First-principles data

* a-InGaZnO (In:Ga:Zn = 1:1:2), Zn atom (bonded to 5 O; to 4 O without the defect; 1.87 Å from the defect) at an O vacancy (charge +2; the missing O was bonded to 2 Ga and 1 Zn; nearest metals Zn at 1.9 Å, Ga at 2.2 Å, Zn at 2.5 Å, Zn at 2.6 Å and Ga at 2.9 Å): r2SCAN meta-GGA (remark: such values missed their lab check; a learned potential made the glass; includes a lasting rearrangement of the glass) C_Q (e²qQ/h) of ⁶⁷Zn 16.6 MHz, asymmetry parameter η of the electric field gradient tensor 0.85
* a-InGaZnO (In:Ga:Zn = 1:1:4), Zn atom (bonded to 4 O; 2.62 Å from the defect) at interstitial H (charge -1; as H on metal; nearest metals Zn at 1.7 Å, In at 1.8 Å, Zn at 2.6 Å, Ga at 3.2 Å and Zn at 3.2 Å): LAK on r²SCAN geometries (remark: such values missed their lab check; a learned potential made the glass; usually not the lowest form at this charge) C_Q (e²qQ/h) of ⁶⁷Zn 21.0 MHz
* a-Ga-Zn-O (cation ratio Ga:Zn = 1:5), Zn atom (bonded to 4 O at 1.91 to 2.02 Å) (the 2nd highest in coupling of 3 such), defect-free, quenched sample 1: r²SCAN with semicore states (remark: such values missed their lab check; a learned potential made the glass) C_Q (e²qQ/h) of ⁶⁷Zn 23.7 MHz
* amorphous InGaZnO4 of low density (5.24 g/cm³), Zn atom (neighbours O at 1.94, 1.95, 1.98 and 2.17 Å; nearest metal In at 3.10 Å; 2.6 Å from the defect) at interstitial H (charge +1; as a hydroxyl; nearest metals Ga at 2.5 Å, Ga at 2.6 Å, Zn at 2.6 Å, In at 2.7 Å and Ga at 2.9 Å): LAK on r²SCAN geometries (remark: such values missed their lab check; a learned potential made the glass) C_Q (e²qQ/h) of ⁶⁷Zn 20.4 MHz, asymmetry parameter η of the electric field gradient tensor 0.42
* a-In-Zn-O (cation ratio In:Zn = 1:1), Zn atom (bonded to 4 O at 1.96 to 2.06 Å), defect-free, quenched sample 3: r2SCAN meta-GGA (remark: such values missed their lab check; a learned potential made the glass) C_Q (e²qQ/h) of ⁶⁷Zn 17.9 MHz, asymmetry parameter η of the electric field gradient tensor 0.47
* a-InGaZnO (In:Ga:Zn = 2:1:1), Zn atom (bonded to 4 O at 1.90 to 2.08 Å), defect-free, quenched sample 3: r²SCAN with semicore states (remark: such values missed their lab check; a learned potential made the glass) C_Q (e²qQ/h) of ⁶⁷Zn -25.9 MHz
* a-InGaZnO (In:Ga:Zn = 1:3:6), Zn atom (neighbours O at 1.85, 1.88 and 1.93 Å; nearest metal Zn at 2.81 Å; 2.71 Å from the defect) at interstitial H (charge +1; as a hydroxyl; nearest metals Ga at 2.4 Å, Zn at 2.6 Å, Zn at 2.7 Å, Zn at 2.8 Å and Ga at 3.2 Å): r2SCAN meta-GGA (remark: such values missed their lab check; a learned potential made the glass) C_Q (e²qQ/h) of ⁶⁷Zn 55.1 MHz, asymmetry parameter η of the electric field gradient tensor 0.28
* a-In-Zn-O (cation ratio In:Zn = 1:3), Zn atom (bonded to 4 O; 3.83 Å from the defect) at an O vacancy (charge +2; the missing O was bonded to 2 In and 1 Zn; nearest metals In at 2.3 Å, Zn at 2.3 Å, In at 2.7 Å, Zn at 2.8 Å and Zn at 2.9 Å): r2SCAN meta-GGA (remark: such values missed their lab check; a learned potential made the glass; the sign means little, as η is near 1) C_Q (e²qQ/h) of ⁶⁷Zn 18.6 MHz, asymmetry parameter η of the electric field gradient tensor 0.92